Computed values

* yttrium bismuth antimonide Y5Bi4Sb (Immm): HSE06 hybrid DFT theoretical band gap with spin-orbit coupling 0.00 eV
* scandium titanium tin nitride Sc3TiSn2N2 (P3m1): r2SCAN meta-GGA theoretical band gap with spin-orbit coupling 0.00 eV
* La3InSe2 (Immm): HSE06 hybrid DFT theoretical band gap with spin-orbit coupling 0.00 eV
* barium lanthanum platinum antimonide BaLaPt2Sb2 (P-3m1): r²SCAN+rVV10 theoretical band gap with spin-orbit coupling 0.00 eV
* zirconium indium antimonide Zr6InSb2 (P-62m): r2SCAN meta-GGA theoretical band gap with spin-orbit coupling 0.00 eV
* calcium hafnium phosphide CaHf2P3 (P-3m1): r2SCAN meta-GGA theoretical band gap with spin-orbit coupling 0.00 eV
* barium yttrium telluride Ba2YTe3 (C2/m): HSE06 hybrid DFT theoretical band gap with spin-orbit coupling 0.00 eV
* nickel gold telluride Ni2AuTe3 (P-3m1): HSE06 hybrid DFT theoretical band gap with spin-orbit coupling 0.00 eV
* NbFe4Ir intermetallic (F-43m): r2SCAN meta-GGA theoretical band gap with spin-orbit coupling 0.00 eV
* LaAu5Ga2Sn intermetallic (P4/mmm): r2SCAN meta-GGA theoretical band gap with spin-orbit coupling 0.00 eV
* ScHf3Zn8 intermetallic (P3m1): r2SCAN meta-GGA theoretical band gap with spin-orbit coupling 0.00 eV
* Ba7In2SbN2 (Cmmm): r²SCAN+rVV10 theoretical band gap with spin-orbit coupling 0.00 eV
* barium manganese aluminum telluride Ba2MnAlTe5 (Cmc21): r²SCAN+rVV10 theoretical band gap with spin-orbit coupling 0.00 eV
* SrMg3Au3 intermetallic (P63/m): r2SCAN meta-GGA theoretical band gap with spin-orbit coupling 0.00 eV
* Ca2CuAuN (P21/m): r2SCAN meta-GGA theoretical band gap with spin-orbit coupling 0.00 eV
* Ti2Co3Pt3 (Pmmm): r2SCAN meta-GGA theoretical band gap with spin-orbit coupling 0.00 eV